1. BiCrTe2 (space group R-3m): r2SCAN+rVV10 d ln μ/d ln V of the magnetic moment μ 0.61, bulk modulus 47.0 GPa
2. FePd5Se (space group P4/mmm): r2SCAN d ln μ/d ln V of the magnetic moment μ 0.42, bulk modulus 150 GPa
3. CeMn2Si2 (space group I4/mmm): r2SCAN d ln μ/d ln V of the magnetic moment μ 0.89, bulk modulus 79.8 GPa
4. NbMnPd2 (space group P4/mmm): r2SCAN d ln μ/d ln V of the magnetic moment μ 1.27, bulk modulus 161 GPa